Compound & Space group & System & Theory & Remark & Result & experiment \\
\hline
chalcopyrite BCuSe$_2$ & I$\bar{4}$2d & Se vacancy & r2SCAN with HSE06 band edges & further charges may be stable & ZPL energy for electron capture by the 0 charge state 1.34 eV; Franck–Condon shift for electron capture at charge 0 0.17 eV; average phonon energy for electron capture in charge state 0 46 meV; lower-bound estimate of the Huang–Rhys parameter S for electron trapping in charge state 0 3.7; classical energy barrier to non-radiative electron capture by the defect in charge state 0 2.03 eV; luminescence band maximum for radiative capture of an electron by the defect with charge 0 1.17 eV & - \\
monoclinic LaY$_3$O$_6$ (lanthanum yttrium oxide) & C2 & Mg substituting for Y, Wyckoff site 4c, atomic coordinates 0.24, 0.28, 0.74 & r2SCAN with HSE06 band edges & - & PL FWHM (300 K, electron capture, initial charge 0) 0.70 eV & - \\
orthorhombic Ba$_2$SrAs$_4$ (barium strontium arsenide) & Fdd2 & (100) face, top layer As, then As and Ba$_2$Sr, from the bulk band edges & r2SCAN+rVV10 & - & ionization potential 3.38 eV & - \\
Sr2AgZn7 & P-4m2 & (001) surface, ending in Zn over 2 Zn & DFT (r2SCAN) & - & E$_{vac}$ − E$_F$ 4.10 eV & - \\
monoclinic indium gallium zinc oxide (InGaZnO$_4$) & P2/m & pair made of antisite Ga on the Zn sublattice and N substituting for O, modeled as an ordered alloy & hybrid DFT (HSE06) & - & total magnetization for charge state q = +1 1 μ_B; total magnetization for charge state q = 0 0 μ_B & - \\
zinc-blende GaP & F-43m & Cd on Ga's site next to a vacancy of Ga & hybrid DFT (HSE06) & Cd_Ga–v_Ga(0) can rearrange into a lower defect; the host may rearrange around Cd_Ga–v_Ga(0); Cd_Ga–v_Ga can rearrange into a lower defect; v_Ga can rearrange into a lower defect & binding energy (p-type limit, E$_F$ = E$_v$, positive means attraction) 1.88 eV; binding energy (neutral defects, positive means attraction) 1.88 eV & - \\
monoclinic BaIr$_2$Si$_9$ (barium iridium silicide) & C2/c & (001) face, top layer Si, then 2 Si, from the bulk band edges & hybrid DFT (HSE06) & - & ionization potential 4.56 eV & - \\
Mo2N & Pmmn & (011) surface, ending in Mo over MoN & DFT (r2SCAN) & - & E$_{vac}$ − E$_F$ 4.34 eV & Mo2N (phase not stated): work function = 5.33 eV \\
cubic intermetallic Nd$_4$MgIr & F$\bar{4}$3m & (111) face, top layer 3 Nd, then Mg and, on the other side, top layer 3 Nd, then Mg$_3$Ir & DFT (r2SCAN) & - & γ$_{avg}$ 0.95 J m⁻²; azimuthally averaged mean surface stress (tensile > 0) 0.7 N/m & - \\
tetragonal BaDy$_2$PdO$_5$ (barium dysprosium palladium oxide) & P4/mbm & N substituting for O, Wyckoff position 8k (0.36, 0.86, 0.26) & r2SCAN with HSE06 band edges & 4f levels left out & (0/-) charge transition level above the VBM 1.79 eV; (0/-) charge transition level below the CBM 2.09 eV & - \\
Co$_2$Fe$_{0.25}$V$_{0.75}$Al & Fm$\bar{3}$m & chemically disordered alloy & DFT (r2SCAN) & - & enthalpy of formation -0.42 eV/atom & - \\
α-quartz silicon(IV) oxide & - & pair made of Mg substituting for Si and Li in an interstitial position & DFT (r2SCAN) & - & (+/0) charge transition level above the VBM 0.31 eV; (0/-) charge transition level above the VBM 1.33 eV & - \\
Cs3Pr2PmS6 & C2/m & - & r2SCAN+rVV10 & - & enthalpy of formation -2.13 eV/atom & - \\
ZnRhF6 & R-3 & (10-11) surface, ending in half a plane of Zn over F, from the bulk band edges & hybrid DFT (HSE06) & - & ionization potential 10.02 eV & - \\
monoclinic As$_2$SSe$_2$ & C2/m & (201) face, top layer Se, then S, from the bulk band edges & hybrid DFT (HSE06) & - & ionization potential 5.53 eV & - \\
tetragonal Hf$_3$Ge (hafnium germanide) & P4$_2$/n & (110) face, top layer 2 Hf, then HfGe & DFT (r2SCAN) & - & out-of-plane displacement of outer hafnium atoms (positive away from the slab centre) -0.30 Å & - \\
orthorhombic intermetallic BaIrIn$_2$ & Cmcm & (001) face, top layer In, then BaIr & DFT (r2SCAN) & - & surface energy σ 0.81 J m⁻² & - \\
tetragonal MgCdSn$_2$As$_4$ (magnesium cadmium tin arsenide) & I$\bar{4}$ & antisite Mg on the Sn sublattice, 2b (0 0 0.5), allowed μ$_i$ giving the lowest defect E$_{form}$ & r2SCAN+rVV10 with HSE06 band edges & further charges may be stable & defect formation energy ΔH$_D$,q (q = 0, E$_F$ = E$_V$) 2.04 eV; defect formation energy ΔH$_D$,q (q = -1, E$_F$ = E$_V$) 2.09 eV; defect formation energy ΔH$_D$,q (q = -2, E$_F$ = E$_V$) 2.39 eV & - \\
elemental silicon (Si) & - & pair made of substitutional C and Fe in an interstitial position & DFT (r2SCAN) & - & (+/0) charge transition level above the VBM 0.23 eV & - \\
C1b MnNiSb & - & (111) face, top layer Mn, then Ni & DFT (r2SCAN) & - & E$_{vac}$ − E$_F$ 3.68 eV & - \\
hexagonal NaBeAs (sodium beryllium arsenide) & P6$_3$/mmc & (10$\bar{1}$0) face, top layer Be (out of BeAs), then As (out of BeAs) and 2 Na & DFT (r2SCAN) & - & energy separation of unfilled surface states below the conduction-band bottom 0.66 eV; mean in-plane tensile surface stress 0.0 N/m & - \\
K2Co(HPO3)2·2H2O & C2/m & (001) surface, ending in H over O, from the bulk band edges & r2SCAN+U & - & ionization potential 5.49 eV & - \\
tetragonal strontium magnesium molybdenum oxide & - & Pr substituting for Sr & r2SCAN with HSE06 band edges & further charges may be stable; Its formation energy is below zero at every Fermi level, so either the crystal takes up this defect in bulk, or a competing phase that would limit it isn't listed & zero-phonon line for hole capture in charge state 0 2.94 eV; relaxation energy for hole capture in charge state 0 0.81 eV; average phonon energy for hole capture in charge state 0 75 meV; lower bound on the Huang–Rhys factor S for hole capture in charge state 0 10.8; classical barrier for nonradiative hole capture in charge state 0 1.39 eV; emission peak energy for radiative hole capture in charge state 0 2.13 eV & - \\
tetragonal Sr$_2$CoZnN (strontium cobalt zinc nitride) & P4/mmm & (110) face, top layer a half-occupied layer of Sr, then CoZnN & DFT (r2SCAN) & - & mean in-plane tensile surface stress 0.8 N/m & - \\
InP$_{0.25}$V$_{0.75}$O$_4$ & Cmcm & chemically disordered alloy & DFT (r2SCAN) & - & ⟨d$_{NN}$(V–O)⟩ 1.71 Å; ⟨d$_{NN}$(P–O)⟩ 1.55 Å & - \\
tetragonal germanium disulphide (GeS$_2$) & P4$_2$/nmc & As substituting for Ge & r2SCAN+rVV10 with HSE06 band edges & - & (+/0) charge transition level above the VBM 1.10 eV; (+/0) charge transition level below the CBM 1.16 eV; (0/-) charge transition level above the VBM 1.33 eV; (0/-) charge transition level below the CBM 0.94 eV & - \\
tetragonal Al$_4$BaO$_{12}$Sb$_2$ & I4/m & (100) face, top layer 3 O, then Al$_4$Sb$_2$O$_6$, from the bulk band edges & DFT (r2SCAN) & - & electron affinity (EA) 3.62 eV & - \\
triclinic Cs$_2$N$_4$NiO$_{12}$ & P$\bar{1}$ & (001) face, top layer CsO, then O & r2SCAN+U & - & occupied surface-state energy relative to the VBM 0.16 eV; mean in-plane tensile surface stress 0.1 N/m & - \\
orthorhombic NbCoAs (niobium cobalt arsenide) & Pnma & isolated V impurity & DFT (r2SCAN) & it replaces Nb; with a chemical potential of -1.17 eV for the replaced atom & solution energy relative to the elemental solute -0.77 eV & - \\
monoclinic F$_{10}$Se$_2$Sr & C2/c & (40$\bar{1}$) face, top layer a half-occupied layer of F, then SeF, F, F, a half-occupied layer of F, Sr, 2 F, F, F, SeF, SeF, F, F, 2 F and Sr, from the bulk band edges & hybrid DFT (HSE06) & - & ionization potential 9.00 eV & - \\
monoclinic La$_2$N$_2$Se & C2/c & (001) face, top layer N, then La & DFT (r2SCAN) & - & computed surface electronic gap 0.00 eV & - \\
Bi6O8S & R-3 & (01-12) surface, ending in BiO over O, from the bulk band edges & DFT (r2SCAN) & - & ionization potential 4.82 eV & - \\